DFT (r2SCAN) predicts that MgNi6Sn6 (P6/mmm) has a mean imaginary part of the interband dielectric function from 800 to 2500 nm of 40.
DFT (r2SCAN) predicts that Zr6GeAs3P2 (C2/m) has a mean imaginary part of the interband dielectric function from 800 to 2500 nm of 28.
DFT (r2SCAN) predicts that LiGe (I4_1/amd) has a mean imaginary part of the interband dielectric function from 800 to 2500 nm of 34.
DFT (r2SCAN) gives HoPtAs (P63/mmc) a mean imaginary part of the interband dielectric function from 800 to 2500 nm of 23.
DFT (r2SCAN) predicts that La3Pd5Ge (Imma) has a mean imaginary part of the interband dielectric function from 800 to 2500 nm of 36.
DFT (r2SCAN) gives Ti4NbCo5 (P4/mmm) a mean imaginary part of the interband dielectric function from 800 to 2500 nm of 22.
DFT (r2SCAN) gives SrZn2GeSi (I4mm) a mean imaginary part of the interband dielectric function from 800 to 2500 nm of 10.
DFT (r2SCAN) gives Sc3AgGa2 (P-3m1) a mean imaginary part of the interband dielectric function from 800 to 2500 nm of 23.
DFT (r2SCAN) gives MnPdAu2 (P4/mmm) a mean imaginary part of the interband dielectric function from 800 to 2500 nm of 24.
DFT (r2SCAN) gives MgZr2Ir2 (P4/mbm) a mean imaginary part of the interband dielectric function from 800 to 2500 nm of 29.
r²SCAN+rVV10 gives La4SnSeS2 (P2/m) a mean imaginary part of the interband dielectric function from 800 to 2500 nm of 13.
DFT (r2SCAN) gives iridium (Ir) (P6_3/mmc) a mean imaginary part of the interband dielectric function from 800 to 2500 nm of 58.
DFT (r2SCAN) predicts that MgZr2Ga (P4/mmm) has a mean imaginary part of the interband dielectric function from 800 to 2500 nm of 31.
DFT (r2SCAN) gives hexagonal zirconium ruthenium phosphide a mean imaginary part of the interband dielectric function from 800 to 2500 nm of 30.
DFT (r2SCAN) predicts that Zr4GeAs (P4/mcc) has a mean imaginary part of the interband dielectric function from 800 to 2500 nm of 33.
DFT (r2SCAN) gives La2Ni2Sn (C2/c) a mean imaginary part of the interband dielectric function from 800 to 2500 nm of 41.
DFT (r2SCAN) predicts that WPd6Ga (P4/mmm) has a mean imaginary part of the interband dielectric function from 800 to 2500 nm of 41.
DFT (r2SCAN) predicts that RbAu2Pb2 (C2/m) has a mean imaginary part of the interband dielectric function from 800 to 2500 nm of 19.
DFT (r2SCAN) predicts that Sr2Au3GaGe4 (P-4m2) has a mean imaginary part of the interband dielectric function from 800 to 2500 nm of 32.
DFT (r2SCAN) gives Ca2Ir4PtB4 (Fmmm) a mean imaginary part of the interband dielectric function from 800 to 2500 nm of 20.
DFT (r2SCAN) gives Ba3Pd4Ge2 (C2/m) a mean imaginary part of the interband dielectric function from 800 to 2500 nm of 24.
DFT (r2SCAN) predicts that Hf4InC2Se (P-6m2) has a mean imaginary part of the interband dielectric function from 800 to 2500 nm of 30.
DFT (r2SCAN) predicts that Y3NbAl8 (R3m) has a mean imaginary part of the interband dielectric function from 800 to 2500 nm of 39.
DFT (r2SCAN) predicts that Fe2Ni5Cu (I4/mmm) has a mean imaginary part of the interband dielectric function from 800 to 2500 nm of 29.